clean Si(111)-2×2 with adatoms, band of the Si-H stretch of SiH bonded to four Si (one mode per cell) at the reacting site after the step PH3(g) → PH2* + H* (at an adatom and the nearest rest atom (bare Si and bare Si)), A_cell = 1.5 nm² by DFT (PBEsol) (remark: the product may have lower forms) => harmonic frequency 2061 cm^-1